DFT results

bare TiN(100) surface, MoO2Cl2 adsorbed on a full inhibitor layer of hexamethyldisilazane (bound by SiMe3(NHSiMe3) → Si2C6H18N* + ½ H2; 1.7 per nm²), 1.78 nm² periodic slab model
functional: r²SCAN+rVV10
remark: its electronic state is in doubt
d_min(Mo_molecule–N_surface): 2.21 Å
d_min(O_molecule–Ti_surface): 1.91 Å
height of the precursor Mo atom above the topmost heavy atom of the undisturbed layer: -2.9 Å
total Bader charge of the adsorbed molecule: -1.42 e